compound & space group & observed & theory & remark & enthalpy of formation [eV per atom] \\
\hline
Zr2Ir3Ga2 & R-3m & - & r2SCAN+rVV10+SOC & doubtful: it includes the strain energy of another functional's geometry & -0.73 \\
PNS & I212121 & - & r2SCAN & - & -0.22 \\
Mg2SiO4 & Fd-3m & formation enthalpy = -512 kcal/mol (spinel, 298 K) & r2SCAN & - & -3.08 \\
hexagonal LaInAl & #194 & - & PET-OMat-S (machine-learned potential) & - & -0.47 \\
KTlSn2Br6 & R3 & - & SOGGA & - & -1.08 \\
tetragonal ordered Ca$_2$IrIn$_{0.5}$Ga$_{0.5}$N & #139 & - & rMS-RPBEl & - & -0.40 \\
orthorhombic Ti$_2$PtSi$_2$ & #71 & - & LDA & - & -0.91 \\
tetragonal GdCuMnGe$_2$ & #119 & - & HSE06 & - & -0.53 \\
hexagonal YTi$_2$Al$_6$ & #191 & - & PBEsol & - & -0.31 \\
tetragonal HfPt$_2$Si$_2$ & #139 & - & r2SCAN+rVV10 & - & -0.76 \\
tetragonal MgPtCu$_2$ & #123 & - & HSE06 & doubtful: it includes the strain energy of another functional's geometry & -0.45 \\
ScInS2 & P63/mmc & - & HSE06 & - & -1.47 \\
cubic K$_2$CaZnF$_6$ & #225 & - & r2SCAN & - & -3.26 \\
trigonal LiInS$_2$ (lithium thioindate) & #156 & - & RPA@r2SCAN & - & -1.15 \\
orthorhombic Y$_2$AgSi & #38 & - & PBEsol & - & -0.58 \\
cubic TiIrZnAl & #216 & - & PBEsol & - & -0.66 \\
tetragonal PbHg$_2$Zn$_2$Se$_5$ & #119 & - & MACE-MPA-0 (machine-learned potential) & - & -0.42 \\
Sc2CuGa3 & P3m1 & - & r2SCAN & - & -0.64 \\
rhombohedral HfSi$_6$C$_2$Ge$_5$ & #160 & - & HSE06 & - & 0.18 \\
tetragonal ordered MgSe$_{0.5}$Te$_{0.5}$ & #123 & - & r2SCAN & - & -1.16 \\
Hf2TiAu9 & P-3m1 & - & optB88-vdW & doubtful: it includes the strain energy of another functional's geometry & -0.17 \\
cubic Be$_2$RuH$_6$ & #225 & - & HSE06 & doubtful: it includes the strain energy of another functional's geometry & 0.07 \\
tetragonal ScGeO & #129 & - & SevenNet-0 (machine-learned potential) & doubtful: it relaxed to a cell whose proportions differ from the given one's by over 8% & -1.94 \\
monoclinic Pd$_3$Pt$_3$Ag$_2$ & #12 & - & BEEF-vdW & - & -0.03 \\
rhombohedral SiSbH & #160 & - & r2SCAN+rVV10 & - & 0.16 \\
trigonal Ca$_3$Mg$_2$Cu$_2$As$_4$ & #164 & - & PET-OMat-S+D3(BJ) (machine-learned potential) & - & -0.87 \\
tetragonal PdPtAgAl & #139 & - & PBEsol & - & -0.64 \\
hexagonal ordered CaCuP$_{0.5}$As$_{0.5}$ & #187 & - & BEEF-vdW & - & -0.83 \\
LaCu2Ga & R-3m & - & TPSS & doubtful: it includes the strain energy of another functional's geometry & -0.31 \\
monoclinic NbW$_2$ & #12 & - & RPA@r2SCAN & - & -0.05 \\
monoclinic InGaB$_3$P$_5$ & #8 & - & HSE06 & doubtful: it includes the strain energy of another functional's geometry & -0.19 \\
orthorhombic ordered Mg$_{0.5}$Hg$_{0.5}$O & #59 & - & LDA & - & -1.67 \\